crystal & method & remark & log₁₀(k1/s⁻¹), forward step, per site with θ = 1 for each adsorbed reactant, T = 200 °C & log₁₀(k1/s⁻¹), forward step, per site with θ = 1 for each adsorbed reactant, T = 300 °C & log₁₀(k1/s⁻¹), forward step, per site with θ = 1 for each adsorbed reactant, T = 400 °C & log10 of the reverse reaction rate per site in s⁻¹ at unit coverages and 300 °C \\
\hline
NH3* + I* → NH2* + HI* on Si-terminated RhSi(011) (MnP-type, b < a < c) & harmonic transition-state theory on r²SCAN+rVV10//rev-vdW-DF2 & the same calculation in rev-vdW-DF2 missed its lab check on barriers & -0.5 & 2.0 & 3.8 & 11.4 \\